First-principles data

Within r2SCAN with HSE06 band edges, YCu2 on 4H-SiC(0001) (remark: this method failed its lab check) is found to have a Schottky barrier height for electrons of 1.20 eV and a Schottky barrier height for holes of 1.94 eV.

Within r2SCAN+rVV10 with HSE06 band edges, a P4/mmm CoPt(100) contact on P2$_1$3 RuSi(110) (remark: this method failed a lab check: a barrier's change between two metals on one substrate) is found to have a Schottky barrier height for electrons of 0.41 eV and a Schottky barrier height for holes of 0.28 eV.